We ran DFT (PBE) on InGaNAs (P3m1) and found that its density of states within about 0.2 eV of the Fermi level is 0.330 states/eV per atom and its mean Fermi velocity is 4.484 10⁵ m/s.
We ran r2SCAN meta-GGA on CrFe3 (R-3m) (remark: not the ground state; doubtful: it includes the strain energy of another functional's geometry) and found that its formation energy is 0.35 eV per atom.
We ran MACE-MPA-0 (machine-learned potential) on ordered Sc0.5In0.25Ga0.25N (I4/mmm) (-1.5% biaxial strain in the (001) plane) and found that its energy relative to the unstrained cell is 5.816 meV/atom and its mean in-plane stress, positive in tension is -5.596 GPa.
When CoCu3Al3 (Imm2) (+0.75% biaxial strain in the (100) plane) is calculated with DFT (PBEsol), the volume is 12.4 Å³ per atom.
When HfTaTi2O8 (Pmmm) (-0.5% biaxial strain in the (001) plane) is calculated with r2SCAN meta-GGA, the volume is 11.3 Å³ per atom.
We ran LDA (VWN) on LaScO3 (P3m1) and found that its electron effective mass is 1.03 electron masses.
When Bi2TiAlO6 (Amm2) is calculated with DFT (PBEsol), the density of states within about 0.2 eV of the Fermi level is 0.365 states/eV per atom, the spin polarisation near the Fermi level is 41.04 % and the largest spin moment on one atom is 0.375 μB.
We ran rev-vdW-DF2 on ordered PtSe1.5Te0.5 (P3m1) (-1.6% biaxial strain in the (0001) plane) and found that its strain normal to the (0001) plane is 1.132 %.